DFT results

pair of neutral Mg and Cd atoms in vacuum, lowest state found, referenced to the free atoms; scalar-relativistic r2SCAN (remark: not checked against measurements); interaction energy (1.8 Å apart): 5.519 eV; interaction energy (2 Å apart): 2.936 eV; interaction energy (2.2 Å apart): 1.514 eV; interaction energy (2.4 Å apart): 0.723 eV; interaction energy (2.6 Å apart): 0.291 eV; interaction energy (2.8 Å apart): 0.065 eV
bare Cu(111) surface, reaction HfCp(NMe2)3 → C11H22HfN3* + H* (by C-H scission; HfCp(NMe2)3 = (cyclopentadienyl)tris(dimethylamido)hafnium) at a full inhibitor layer of diethyl sulfide (bound by Et2S → C4H9S* + ½ H2; 2.7 per nm²), in-plane cell area 1.48 nm², pressure of the gas 10 Pa; transition-state theory on r2SCAN+rVV10 (remark: not checked against measurements; a product has no bond to the surface, and might desorb; an unconfirmed saddle; with estimated vibrations); log10 of the reverse rate constant in s⁻¹ (250 °C): 12.1
SiHI on (110)-oriented tetragonal MoSi2 with a mixed Mo/Si terminating layer; rev-vdW-DF2 (remark: some starts fell apart, so it may be short-lived); shortest bond from adsorbate Si to surface Si: 2.32 Å; shortest bond from adsorbate Si to surface Mo: 2.49 Å; shortest bond from adsorbate I to surface Mo: 2.89 Å; Si-H bond length within the adsorbate: 1.51 Å; Si-I bond length within the adsorbate: 2.83 Å
Ir2 supported on Si(100)-2×1 saturated with NH2 and H (one of each per dimer, all NH2 on the same side of the row), lowest-energy motif found, surface reactions not excluded; rev-vdW-DF2 (remark: the same calculation in r2SCAN+rVV10 missed its lab check; an atom lies within the surface; it reacts with the surface, and a lower structure may well be missing); binding energy per atom against isolated adatoms (positive if bound): 0.25 eV; energy per atom relative to the bulk metal: 1.27 eV; binding energy per atom against free atoms (positive if bound): 6.44 eV
2-atom tungsten cluster supported on clean CoSi2(111) with Si-Co-Si trilayer termination, lowest-lying isomer found, unreacted with the support; r2SCAN+rVV10 (remark: this method missed its lab check; rests on an intact structure that is metastable against reacting with the surface; the flat form isn't level); binding energy per atom against isolated adatoms (positive if bound): -1.18 eV; energy to detach one atom as an isolated adatom: -2.35 eV; energy per atom relative to the bulk metal: 1.79 eV; binding energy per atom against free atoms (positive if bound): 6.56 eV
aqueous reaction HOOCCOOH + In(OH)2(OIn(OH)2(H2O))(H2O) → In(OH)2(OC(O)(C(O)(OH)))(H2O) + In(OH)3(H2O), solutes in molecular (undissociated) form, 1 M in pure water, implicit solvation only; PBE0-D3(BJ)/SMD//B3LYP-D4 (remark: checked against only a few measurements); Gibbs energy of reaction at 25 °C: -9.4 kJ/mol
amorphous Al2O3 with 7.2 OH per nm², reaction O-H* + GaCl3 → O-GaCl2* + HCl, 1.11 nm² cell, gas at 10 Pa; transition-state theory on optB88-vdW//r2SCAN+rVV10 (remark: r2SCAN+rVV10 missed its lab check on sticking probabilities; includes a surface proton's move; one patch of a glass that a learned potential made; other bonds change too; the saddle covers only part of the step; the slab has a lower form; with estimated vibrations); Arrhenius activation energy of the reaction from the adsorbed state (250 °C): 1.25 eV; log10 of the rate constant of the reaction from the adsorbed state in s⁻¹ (250 °C): -0.2
N vacancy in a stack of amorphous HfO2 sandwiched between TiN(111) electrodes, with an excess of 5.2 O per nm², N = 8.6×10¹³ cm⁻², inside the electrode at 1.1 Å from interface 1, first shell of 6 Ti; DFT-r2SCAN (remark: one site in one model; includes a wider rearrangement of the stack; not checked against measurements); formation energy at the electrode's Fermi level (against N2 molecules): 3.49 eV
CH3CNC(ads) → CH2CNC(ads) + H(ads) on the Ru(10-15) surface; rev-vdW-DF2 (remark: not checked against measurements); reaction energy (each species adsorbed separately): -0.08 eV
interstitial H in amorphous In-Ga oxide (In:Ga = 1:1), Fermi level at the conduction band minimum, against ½H2; HISS (remark: a learned potential made the glass; not checked against measurements; some of its traps are shallow in r2SCAN, and may ionise in a larger cell); standard deviation over sites of the formation energy (charge -1): 0.38 eV
bare, unpassivated (110) NiAl, surface Al atom (bonded to 6 Ni and 4 Al, and to O of the adsorbate; 0.1 Å above the adsorbate-free surface's top heavy atom; one of 2 alike) beside reacted CO2 (split into O (on Al and Ni) and CO (on Ni)), areal coverage of 1.08 per square nanometer; r2SCAN ΔSCF on r2SCAN+rVV10 geometries (remark: its lab check passed, but had no case like this; its calibration, in a metal, may not carry over; other products may be lower); core-level Al 2p3/2 binding energy (from the Fermi level, calibrated to one measured line): 72.84 eV
cyclo[C(CH2CH3)CH2CH2CHCH] adsorbed on Si-terminated IrSi(011) (axes b < a < c); optB88-vdW//rev-vdW-DF2 (remark: the same calculation in rev-vdW-DF2 missed its lab check); formation energy (against CH4(g) and H2(g)): 4.78 eV
SiCl2I2 adsorbed on Si-terminated C49-TiSi2(021) (axes a < c < b); rev-vdW-DF2; zero-point energy change on adsorption: 0 eV; net Bader charge on the adsorbate: -0.20 e; work function change on adsorption (one adsorbate per 1.36 nm²): -0.02 eV; highest harmonic wavenumber of the adsorbate: 534 cm-1
gas-phase dissociation ZnMe(SH) → Zn(SH) + CH3; B2GP-PLYP-D3(BJ)//ωB97X-D3(BJ) (remark: not checked against measurements); bond dissociation energy at 0 K: 3.06 eV
quartz (SiO2) (space group P3_221, #154), vanadium-for-Si substitution, total magnetic moment 0 μB for q = +1 and 1 μB for q = 0; DD-r2SCAN (remark: such values missed their lab check); emission width at 0 K (electron capture at charge +1): 0.73 eV; emission width at 0 K (hole capture at charge 0): 0.70 eV
InGaZnO4 in the amorphous state, O atom (bonded to 1 In, 1 Ga and 1 Zn; 3.03 Å from the defect) at an O vacancy (charge 0; the missing O was bonded to 2 In, 1 Ga and 1 Zn; nearest metals In at 2.1 Å, Zn at 2.2 Å, In at 2.3 Å, Ga at 2.4 Å and Zn at 3.3 Å); HSE06 on r2SCAN geometries (remark: such values missed their lab check; a learned potential made the glass); quadrupole coupling C_Q of ¹⁷O: 4.71 MHz
gaseous Cu(acac)(PEt3), acac: acetylacetonato; PBE0-D3(BJ); shortest Cu-O distance (centre to ligand): 1.946 Å; longest Cu-O distance (centre to ligand): 1.982 Å; Cu-P distance (centre to ligand): 2.126 Å; intrinsic atomic orbital charge on the central Cu: 0.61 e; Bader charge on the central Cu: 0.54 e
ZnO, layered hexagonal, buckling suppressed by constraint, Mg dopant on 66.7% of cation sites, Mg32Zn16O48 SQS supercell, one configuration, coherent with wurtzite (0001) at +1% biaxial strain; DFT (LDA) (remark: not checked against measurements); energy relative to the wurtzite film: 78.7 meV per formula unit
interstitial O at the coincidence interface of CoAl(110) with Si-terminated 3C-SiC(111), one solute atom per 0.90 nm², matched at 8:11 surface cells, rotated by 12.4°, SiC strained by 3.1% and -3.3%; RPBE (remark: the same calculation in r2SCAN missed its lab check; an idealized interface, with no sites tried inside the SiC; the host has moments that may be an artifact; the interface was relaxed in a higher electronic state); Rice-Wang change in the work of separation per solute atom (negative if embrittling) (solute on the CoAl fracture surface): 0.35 eV
gaseous CoCl2(SMe2)⁺, quintet, cation of: dichloro(dimethyl sulfide)cobalt; r2SCAN-D4//ωB97X-D3(BJ) (remark: the triplet is spin-contaminated, so the true gap may differ much; a ground state's spin is unsure); electronic energy of the triplet relative to the quintet: 0.24 eV
CCHCHC(a) → 2 CHC(a) over Ni(111); rev-vdW-DF2 (remark: this method missed its lab check); activation barrier from the adsorbed reactant: 1.38 eV
solid Al(iPr-guan)(NMe2)2, molecular crystal, space group P21/c, Z = 4 in the primitive cell; r2SCAN+rVV10//rev-vdW-DF2 (remark: the same calculation in rev-vdW-DF2 missed its lab check on differences between like compounds); static sublimation energy (no vibrations): 116.7 kJ/mol; sublimation enthalpy at 298 K (estimated as the static energy minus 2RT): 111.8 kJ/mol
amorphous Si3N4 with surface densities of 4.3 NH2 and 4.3 NH per nm², H2O adsorbed on a full inhibitor layer of hexafluoroacetylacetone (enol) (bound by Hhfac + NH2* → C5HO2F6* + NH3; 1.7 per nm²), simulation cell cross-section 1.16 nm²; optB88-vdW//r2SCAN+rVV10 (remark: r2SCAN+rVV10 missed its lab check on layers' densities and losses; one patch of a glass that a learned potential made; the slab has a lower form); molecular adsorption energy (negative if bound): -0.34 eV
dissociative electron capture by PtBr to give Pt + Br⁻ in the gas phase; B2GP-PLYP-D3(BJ)//ωB97X-D3(BJ) (remark: not checked against measurements; a ground state's spin is unsure); thermochemical threshold energy at 0 K: -0.37 eV
orthorhombic Pd2YGe (space group Pnma, #62), r2SCAN-relaxed structure, c < b < a; DFT-HSE06; ballistic conductance per area (across the (001) plane): 0.157 ×10¹⁵ S/m²; ballistic conductance per area (across the (100) plane): 0.196 ×10¹⁵ S/m²; ballistic conductance per area (across the (010) plane): 0.285 ×10¹⁵ S/m²; ballistic conductance per area (across the (110) plane): 0.235 ×10¹⁵ S/m²; ballistic conductance per area (across the (101) plane): 0.182 ×10¹⁵ S/m²; ballistic conductance per area (across the (011) plane): 0.214 ×10¹⁵ S/m²
free-standing (100)-oriented anatase TiO2 film (I41/amd, 4 cation layers thick), bare surfaces; r2SCAN+rVV10 (remark: not checked against measurements; these methods wrongly put other TiO2 phases below rutile); energy relative to the bulk rutile (P42/mnm) phase: 503.0 meV per cation; energy of the crystal that it was cut from relative to the bulk rutile (P42/mnm) phase: -4.3 meV per cation
the reaction 1/2 [IrCl3]2(g) + 1/2 SiH4(g) → Ir(s) + 1/2 SiHCl3(g) + 3/2 HCl(g); r2SCAN+rVV10//rev-vdW-DF2 (remark: this method missed its lab check, putting depositions too far uphill); electronic reaction energy: -3.28 eV; reaction free energy with each gas at 1 bar (200 °C): -3.90 eV; reaction free energy with each gas at 1 bar (300 °C): -4.03 eV; reaction free energy with each gas at 1 bar (400 °C): -4.15 eV
tetragonal RhLaGe3 (space group I4mm, #107), r²SCAN geometry; HSE06 + Boltzmann transport with a constant relaxation time (remark: the same calculation in r2SCAN missed its lab check on Hall coefficients for a constant mean free path); ordinary weak-field Hall coefficient at 295 K (negative if electron-like) (field along a): 1.82 ×10⁻¹⁰ m³/C; ordinary weak-field Hall coefficient at 295 K (negative if electron-like) (field along c): 5.02 ×10⁻¹⁰ m³/C; ordinary weak-field Hall coefficient at 295 K (negative if electron-like) (averaged over directions): 2.89 ×10⁻¹⁰ m³/C
Ga-doped rutile TiO2 with 2 Ga replacing Ti and 1 O vacancy per 8 formula units, lowest-energy config. found, (110) film, ε_biaxial = -2%, SG Cm, ideal rutile axes a ≤ b; r2SCAN+rVV10 (remark: not checked against measurements; for one orientation of the dopants; undoped rutile TiO2 comes out much too soft; includes local shifts around the defects); mean polar displacement of Ti along a: 0.069 Å; mean polar displacement of Ti along b: 0.069 Å; mean polar displacement of Ti along c: 0.072 Å; ionic polarization from formal charges: 14.3 μC/cm²
hydroxylated wz-ZnO(0001) (5.6 μ-OH nm⁻²), O atom (bonded to C, and to Zn of the surface) of intact adsorbed acetic acid, areal coverage of 0.92 per square nanometer; HSE06 ΔSCF on r2SCAN+rVV10 geometries (remark: not checked against measurements; the slab has an unscreened polarization field; at best metastable, as a reacted form is lower; a bond of the surface opens); core-level O 1s binding-energy shift (relative to O bonded to C in gaseous AcOH): -4.52 eV
the first transition state in the aqueous cleavage of the Si-O bond of SiH(OH)2-OSiH3 (a cluster model of hydrogen silsesquioxane) by HF2⁻, 3 further explicit waters, etchant at 1 mol/L, associative path; at this point: Si-F forms; ωB97M-V/SMD//B3LYP-D4; Si-O Wiberg bond order (bond to the leaving group): 0.62; intrinsic atomic orbital charge on the central Si: 1.65 e; intrinsic atomic orbital charge on the leaving O: -1.04 e; Si-F Wiberg bond order (forming bond): 0.24
the reaction Si2H6* → SiH3SiH2* + H* on Mo(110) precovered with 10.7 Si per nm², 1.12 nm² cell; RPBE//rev-vdW-DF2 (remark: the reactant is unbound in this method, so this means little); activation barrier from the adsorbed reactant: 0.27 eV